Computed values

formula	space group	system	method	result
Al$_3$Nb	No. 139	D0₂₂ lattice under equibiaxial tension in (001), out-of-plane stress relaxed	r2SCAN	mean in-plane true stress σ$_∥$ (biaxial ε = 0.8%) 2.70 GPa; mean in-plane true stress σ$_∥$ (biaxial ε = 2%) 6.34 GPa; mean in-plane true stress σ$_∥$ (biaxial ε = 4%) 11.5 GPa; mean in-plane true stress σ$_∥$ (biaxial ε = 6%) 15.6 GPa; mean in-plane true stress σ$_∥$ (biaxial ε = 8%) 18.8 GPa; mean in-plane true stress σ$_∥$ (biaxial ε = 10%) 21.3 GPa
InAs	F-43m	in biaxial tension in (111), equal strains in the plane, free along its normal	RPBE	mean in-plane true stress σ$_∥$ (biaxial ε = 24%) 7.26 GPa
SiC	F-43m	in biaxial tension in (111), equal strains in the plane, free along its normal	r2SCAN	mean in-plane true stress σ$_∥$ (biaxial ε = 12%) 42.7 GPa; mean in-plane true stress σ$_∥$ (biaxial ε = 14%) 45.1 GPa; mean in-plane true stress σ$_∥$ (biaxial ε = 16%) 46.7 GPa; mean in-plane true stress σ$_∥$ (biaxial ε = 18%) 47.6 GPa; mean in-plane true stress σ$_∥$ (biaxial ε = 20%) 47.8 GPa; mean in-plane true stress σ$_∥$ (biaxial ε = 22%) 47.6 GPa